Computed values

r2SCAN gives an O atom (bonded to 2 In and 2 Zn; 2.81 Å from the defect) at an O vacancy holding two H (charge 0; as two H on metals; the missing O was bonded to 1 In, 1 Ga and 2 Zn; nearest metals Zn at 1.9 Å, Ga at 1.9 Å, Zn at 2.2 Å, In at 2.8 Å and Ga at 3.4 Å) in amorphous mixed oxide of indium, gallium and zinc in the atomic proportions 3:1:2 (remark: not checked against measurements; a learned potential made the glass; with the core hole its sign may differ) an initial-state O 1s binding-energy shift (relative to its element's mean in the defect-free film) of 0.55 eV and an initial-state O 1s binding-energy shift (relative to the same atom without the defect) of -0.06 eV.
transition-state theory on rev-vdW-DF2//r2SCAN+rVV10 gives the reaction Hf(NMe2)4 → HfC8H24N4(H)* (in which the surface's O-H bond parts, with what it took from the surface in brackets; Hf(NMe2)4 = tetrakis(dimethylamido)hafnium) at a full inhibitor layer of methanesulfonic acid (bound by MeSO3H + OH* → CH3SO3* + H2O; 4.2 per nm²), less one molecule per cell, on a-HfO₂ with a surface OH coverage of 6.7 per nm² (10 Pa gas pressure, 1.19 nm² cell) (remark: not checked against measurements; one patch of a glass that a learned potential made; the product can fall back, so it assumes a further step that takes 1 s; the reference layer relaxed to a lower form; with estimated vibrations) a log10 of the net rate per site in s⁻¹, ignoring competing reactions (150 °C) of -12.6, a log10 of the net rate per site in s⁻¹, ignoring competing reactions (250 °C) of -14.2 and a log10 of the net rate per site in s⁻¹, ignoring competing reactions (350 °C) of -15.2.
r2SCAN gives an O atom (bonded to 2 Ga and 1 Zn; 3.98 Å from the defect) at an O vacancy (charge 0; the missing O was bonded to 2 In and 1 Ga; nearest metals In at 1.5 Å, Ga at 1.7 Å, In at 2.5 Å, Zn at 3.2 Å and In at 3.5 Å) in amorphous InGaZnO4 of low density (5.53 g/cm³) (remark: such values missed their lab check; a learned potential made the glass) a quadrupole coupling C_Q of ¹⁷O of 4.82 MHz and a field-gradient asymmetry η of 0.49.
HSE06 predicts that interstitial B in diamond cubic Si (space group Fd-3m) (charge 0, spin 1/2, about Cs symmetry, nucleus: Si with 4 Si at 2.34 to 2.35 Å, 3.48 Å from the atom with the most spin, mean of 2 alike) (remark: this charge is never the stable one; the isotropic part lacks core polarization) has a principal ²⁹Si hyperfine value (smallest in size) of -23.4 MHz, a principal ²⁹Si hyperfine value (middle in size) of -24.8 MHz and a principal ²⁹Si hyperfine value (largest in size) of -34.1 MHz.
HSE06 gives an O vacancy near the interface of amorphous HfO2 on amorphous SiO2 (0.3 Å into the amorphous HfO2 from interface 1, at a site bonded to 1 Hf + 1 Si) (remark: one site in one model) a net spin moment (charge state 0) of 0.00 μB and a shortest distance across the vacancy, Si-Hf (charge state 0) of 2.86 Å.
scalar-relativistic r2SCAN predicts that a two-atom system of uncharged As and Hg in free space (lowest of the calculated electronic states) has a highest occupied orbital energy (0.35 Å apart) of -3.57 eV, a highest occupied orbital energy (0.4 Å apart) of -4.62 eV, a highest occupied orbital energy (0.45 Å apart) of -3.56 eV, a highest occupied orbital energy (0.5 Å apart) of -3.16 eV, a highest occupied orbital energy (0.6 Å apart) of -2.59 eV and a highest occupied orbital energy (0.7 Å apart) of -2.40 eV.
r2SCAN predicts that Cu on the Hf site in HfZrO₄ (HZO) (space group #7) (M_tot = 3 μ_B at q = +2, M_tot = 4 μ_B at q = +1, metastable state at q = +1) (remark: the same atoms are lower as another defect; one charge is never the lowest (negative U); a lower electronic state was found; one charge would lose its carrier to a band; one vibration describes it poorly; from an extrapolated curve; such values missed their lab check) has a Huang Rhys factor (charge +2, from the geometry of charge +1) of 14.
RPBE predicts that the Σ29(423)[112̄] STGB in a bicrystal of fcc Au (remark: the same calculation in r2SCAN missed its lab check) has a grain boundary energy of 0.288 J/m².
r2SCAN+rVV10 gives the polar o-phase of Hf₀.₅Zr₀.₅O₂ (space group Pca2_1) doped with Nb at 12.5% of cation sites and charge-balanced by vacancies on 3.12% of cation sites (zero external stress, single Zr₁₄Hf₁₃Nb₄O₆₄ SQS cell, concerted ferroelectric switching by O migration across the cation layers via Pbcm) (remark: this method missed its lab check; real films switch at far lower fields) an intrinsic coercive field from the path's steepest slope (forward) of 16.7 MV/cm and an intrinsic coercive field from the path's steepest slope (backward) of 18.4 MV/cm.
HSE06 gives Hf,C-codoped wurtzite Al₀.₆₇Sc₀.₃₃N with 2.08% of the cation sites occupied by Hf and 2.08% of the anion sites by C (fully relaxed, single Al₃₁Sc₁₆HfCN₄₇ SQS, single domain) (remark: the same calculation in r2SCAN+rVV10 missed its lab check) a piezoelectric constant d33 of 27.3 pm/V, a piezoelectric constant d31 of -9.5 pm/V, a piezoelectric constant d15 of -1.9 pm/V and a piezoelectric constant d33,f of a clamped film (along c) of 14.25 pm/V.
r2SCAN predicts that an In atom (neighbours O at 2.07, 2.10, 2.21, 2.21 and 2.27 Å; nearest metal Zn at 3.37 Å; 4.42 Å from the defect) at an O vacancy (charge +1; the missing O was bonded to 2 In and 2 Zn; nearest metals In at 1.8 Å, In at 2.3 Å, Zn at 2.5 Å, Zn at 2.9 Å and Zn at 2.9 Å) in amorphous InZnO_x (In/Zn = 1/3) (remark: a learned potential made the glass; it may ionize in a larger cell; this form is never the stable one in HSE06) has a net s spin on the atom (in its PAW sphere) of 0.003 electrons, a net p spin on the atom (in its PAW sphere) of 0.000 electrons and a net d spin on the atom (in its PAW sphere) of 0.000 electrons.
HSE06 (partly with r2SCAN force constants) + T-matrix and Boltzmann transport predicts that H on the C site in 3C-silicon carbide (space group #216) (charge state 0, 1 unpaired spin, H displaced from the lattice site, defect density 1e20 cm⁻³) (remark: the same calculation in r2SCAN missed its lab check; leaves out scattering by the defect's spin or reorientation; may not be converged in the phonon mesh; from a small supercell, whose images affect the defect strongly) has a lattice thermal conductivity at 200 K of 245 W/(m K), a lattice thermal conductivity at 400 K of 151 W/(m K) and a lattice thermal conductivity at 600 K of 112 W/(m K).